{"formula": "ZrAuAl intermetallic", "sg": "P63/mmc", "xc": "DFT (PBEsol)", "min. optical phonon freq. at Γ (imag. as negative) [cm^-1]": -48.74}
{"formula": "hcp Ru", "sg": "P63/mmc", "case": "+3% uniaxial strain along [11-20]", "xc": "DFT-LDA", "min. optical phonon freq. at Γ (imag. as negative) [cm^-1]": 199.3}